When the fourth transition state in the aqueous cleavage of the Si-O bond of SiF3-OSiH3 (a cluster model of SiO2) by water (helped by NH4⁺) (3 further explicit waters, etchant at 1 mol/L, associative path; at this point: Si-O breaks) is calculated with ωB97M-V/SMD//B3LYP-D4, the Wiberg index of the scissile Si–O bond to the leaving group is 0.14, the intrinsic atomic orbital partial charge on the central silicon atom is 2.08 e and the IAO-derived partial atomic charge on the O being displaced is -0.89 e.
We ran HSE on P42/nmc ZrO2 containing 6.25 cation% Y, compensating O vacancies on 1.56% and further uncompensated O vacancies on 3.12% of the O sites (unstressed, disorder represented by a single Zr30Y2O61 quasirandom cell) (remark: not checked against measurements) and found that its tr(ε∞)/3 is 5.02.
When an yttrium-on-gallium substitution in gallium(III) arsenide is calculated with r²SCAN, the shortest Y–As bond length, q = 0 is 2.68 angstrom and the magnitude of the Y displacement from its lattice site for defect charge 0 is 0.31 angstrom.
When the gas-phase dissociative electron attachment e⁻ + CoFCl → CoCl⁻ + F is calculated with r2SCAN-D4//ωB97X-D3(BJ) (remark: not checked against measurements), the reaction threshold energy from thermochemistry at 0 K is 3.50 eV.
We ran r²SCAN on an O atom (bonded to 3 Ga at 1.83 to 2.06 Å) in amorphous In-Ga oxide (In:Ga = 1:5) (defect-free, quenched sample 2) (remark: such values missed their lab check; a learned potential made the glass) and found that its ¹⁷O quadrupolar coupling constant C_Q is 5.65 MHz and its EFG asymmetry parameter η is 0.38.
When the band of the O-H stretch of OH bonded to Si (3 modes per cell) at the reacting site before the step O-H* + Hf(OMe)4 → O-Hf(OMe)3* + MeOH on α-cristobalite SiO2(101) surface with 4.9 single silanol groups per nm² (cell covering 1.6 square nanometres) is calculated with rev-vdW-DF2, the mean bond distance of the stretching bonds is 0.976 angstrom.
We ran TASK on O-vacancy defect near the interface of an amorphous HfO2 film on amorphous InGaZnO4 (1.1 Å into the a-HfO2 from interface 1) (remark: one site in one model; one charge is only metastable; the same calculation in HSE06 missed its lab check) and found that its E(+1/0) − EV, with EV of amorphous InGaZnO4 is 3.41 eV.
When an O atom (bonded to 1 In and 2 Ga; 3.45 Å from the defect) at interstitial H (charge -1; as H on metal; nearest metals Ga at 1.7 Å, Zn at 1.8 Å, Ga at 3.1 Å, In at 3.4 Å and In at 3.5 Å) in InGaZnO4 in a low-density amorphous state at 4.75 g/cm³ is calculated with r²SCAN (remark: such values missed their lab check; a learned potential made the glass; usually not the lowest form at this charge), the ¹⁷O quadrupolar coupling constant C_Q is 4.75 MHz and the EFG asymmetry parameter η is 0.23.
When Sb(OEt)3 adsorbed on bare Cu(111) (molecular adsorbate, areal density 0.67 nm⁻²) is calculated with vdW-DF2 (remark: partly dissociated, with a bond stretched by over 18%), the shortest Sb-Cu bond length between adsorbate and surface is 2.59 angstrom.
We ran HSE06-D3(BJ)//r2SCAN+rVV10 on the reaction O-H* + BCl3 → O-BCl2* + HCl on a-Al2O3 slab with 7.2 surface OH per nm² (cell footprint 1.11 nm²) (remark: r2SCAN+rVV10 missed its lab check on barriers; a lower path may exist; one patch of a glass that a learned potential made; other bonds change too; the saddle may be that of another motion; the slab has a lower form) and found that its transition-state level, with the zero of energy at the separated reactants is -1.29 eV.
When an In atom (bonded to 6 O; 3.94 Å from the defect) at interstitial H (charge +1; as a hydroxyl; nearest metals Ga at 2.3 Å, In at 2.6 Å, In at 2.8 Å, In at 3.0 Å and In at 3.0 Å) in a-InGaO (In:Ga = 3:1) is calculated with LAK on r2SCAN geometries (remark: such values missed their lab check, which had only other elements; a learned potential made the glass), the ¹¹⁵In NMR quadrupolar coupling parameter C_Q is 157 MHz.
We ran r²SCAN on an In atom (bonded to 6 O; to 5 O without the defect; 3.93 Å from the defect) at interstitial H (charge -1; as H on metal; nearest metals In at 1.9 Å, In at 1.9 Å, Zn at 3.5 Å, Zn at 3.5 Å and In at 3.6 Å) in amorphous In-Ga-Zn-O (In:Ga:Zn = 4:2:3) (remark: not checked against measurements; a learned potential made the glass; usually not the lowest form at this charge; includes a lasting rearrangement of the glass; without the cell's charged background, about 0.2 eV higher per unit of positive charge; with the core hole its sign may differ) and found that its initial-state In 1s core-level binding energy shift relative to the In average in the defect-free film is -0.46 eV and its initial-state indium 1s core-electron binding energy minus that of the same atom without the defect is -0.65 eV.
When an isolated pair of neutral Ru and Ir atoms (lowest electronic state found) is calculated with scalar-relativistic r2SCAN, the HOMO energy at 0.4 Å is -4.32 eV, the HOMO energy at 0.45 Å is -3.67 eV, the HOMO energy at 0.5 Å is -3.45 eV, the HOMO energy at 0.6 Å is -3.91 eV, the HOMO energy at 0.7 Å is -3.80 eV and the HOMO energy at 0.8 Å is -4.90 eV.
We ran rev-vdW-DF2 on the reaction SiH* → H* + Si* on Ru(10-11) (remark: this method missed its lab check; the saddle is mainly another motion than the bond's breaking) and found that its forward activation barrier from the adsorbed reactant is 0.51 eV.
When the aqueous equilibrium [PbCl(H2O)3]⁺ + Cl⁻ ⇌ [PbCl2(H2O)] + 2 H2O is calculated with ωB97M-V/SMD//B3LYP-D4 with 12 explicit outer waters plus a DLPNO-CCSD(T) correction found without them (remark: the same calculation in ωB97M-V/SMD missed its lab check; the method's mean absolute error on like measurements is 2.3 log units), the common logarithm of the equilibrium binding constant at 25 °C is -0.7.
When the gas-phase ligand exchange Mo(CH2CHCH2)Cp(CO)2 + AlCl3 → Mo(CH2CHCH2)Cl(CO)2 + AlCpCl2 is calculated with transition-state theory with Eckart tunneling on ωB97M-V//ωB97X-D3(BJ) (remark: not checked against measurements; in ωB97M-V at 300 °C it's limited by the products' separation, so only an upper bound), the log₁₀ of the rate coefficient in cm³ molecule⁻¹ s⁻¹ at 100 °C in the high-pressure limit is -31.6, the log₁₀ of the rate coefficient in cm³ molecule⁻¹ s⁻¹ at 200 °C in the high-pressure limit is -26.5, the log₁₀ of the rate coefficient in cm³ molecule⁻¹ s⁻¹ at 300 °C in the high-pressure limit is -23.1 and the log₁₀ of the rate coefficient in cm³ molecule⁻¹ s⁻¹ at 400 °C in the high-pressure limit is -20.8.
We ran r²SCAN on an O atom (bonded to 2 In and 1 Ga; 2.80 Å from the defect) at interstitial H (charge -1; as a hydroxyl; nearest metals Ga at 2.3 Å, In at 2.7 Å, Ga at 2.9 Å, In at 2.9 Å and Ga at 2.9 Å) in amorphous In-Ga-Zn-O (In:Ga:Zn = 2:2:1) (remark: not checked against measurements; a learned potential made the glass; metals trap two of the electrons, and in HSE06 such forms are almost never as stable as charge +1; without the cell's charged background, about 0.2 eV higher per unit of positive charge; with the core hole its sign may differ) and found that its initial-state O 1s core-level binding energy shift relative to the O average in the defect-free film is 0.19 eV and its initial-state oxygen 1s core-electron binding energy minus that of the same atom without the defect is 0.13 eV.
We ran PBEsol on HSE06 geometries on the model's 74 Ge atoms bonded to four Ge in the Ge in a stack of GeO2 on Ge(110) (remark: atoms' shifts narrowly missed their lab check; one small model of the interface) and found that its mean initial-state Ge 2p binding energy shift relative to the average in the Ge interior is -0.01 eV, its minimum initial-state ΔBE(Ge 2p) vs. mean line in the Ge interior is -0.13 eV and its highest initial-state Ge 2p XPS chemical shift from the mean peak position inside the germanium is 0.08 eV.
We ran CCSD(T)//ωB97X-D3(BJ) on the insertion reaction TaF5 + SiF2 → Ta(SiF3)F4 in the gas phase (remark: the same calculation in ωB97M-V missed its lab check on transition metals' reaction enthalpies) and found that its 298 K reaction enthalpy is -95.4 kJ/mol.
We ran HSE on a cadmium-on-zirconium substitution in polar orthorhombic zirconium oxide (remark: the host's gap may be too narrow) and found that its transition level ε(2-/0) measured from the VBM is 1.21 eV and its transition level ε(2-/0) measured down from the CBM is 4.32 eV.
When (Lu, Nb) co-doped monoclinic HfO2 (P21/c) with 3.12% Lu and 3.12% Nb on the cation sites (unstressed, disorder represented by a single Hf30LuNbO64 quasirandom cell) is calculated with r2SCAN+rVV10, the average effective coordination number of Lu is 6.8, the mean bond distance of Lu to its bonded neighbours is 2.216 angstrom, the average effective coordination number of Hf is 6.7, the mean bond distance of Hf to its bonded neighbours is 2.126 angstrom, the average effective coordination number of Nb is 6.5 and the mean bond distance of Nb to its bonded neighbours is 2.042 angstrom.
We ran rev-vdW-DF2 on the reaction 12 TiAl(s) + AlH(CH3)2(g) → 13/2 TiAl2(s) + 7/2 TiH2(s) + 2 TiC(s) (remark: this method missed its lab check, putting depositions too far uphill) and found that its ZPE-uncorrected reaction energy (electronic energies only) is -7.68 eV, its ΔrG at 200 °C, pi = 1 bar for every gas is -6.31 eV, its ΔrG at 300 °C, pi = 1 bar for every gas is -5.96 eV and its ΔrG at 400 °C, pi = 1 bar for every gas is -5.62 eV.
When the reaction O-Hf(OMe)3* + H2O → O-Hf(OH)(OMe)2* + MeOH (co-reactant's ligand exchange; following O-H* + Hf(OMe)4 → O-Hf(OMe)3* + MeOH; the grafted Hf is bonded to two O of the surface) on hydroxylated monoclinic HfO2(-111), with 2.3 terminal OH and 2.3 bridging OH per nm² (1.31 nm² cell) is calculated with RPBE//r2SCAN+rVV10 (remark: not checked against measurements), the precursor-state adsorption energy before reaction (negative = bound) is -0.59 eV, the energy of the separated products relative to the separated reactants is 0.09 eV, the reaction energy to the adsorbed product state, referenced to the separated reactants, before desorption is 0.10 eV and the desorption energy of the gaseous product is -0.01 eV.
When Cl segregated to the coincidence interface between Cu(111) and Al-terminated wurtzite AlN(0001) (0.72 nm² of interface per solute atom, surface cell ratio 13:9, relative rotation 13.9°, residual AlN strain -2.2% / -2.2%) is calculated with RPBE (remark: the same calculation in r2SCAN missed its lab check; an idealized interface, with no sites tried inside the AlN; the conductor would break within itself first; includes a transfer of charge that parted faces wouldn't have), the Rice-Wang change in work of separation per solute atom, solute on the AlN fracture surface (negative if embrittling) is -3.46 eV.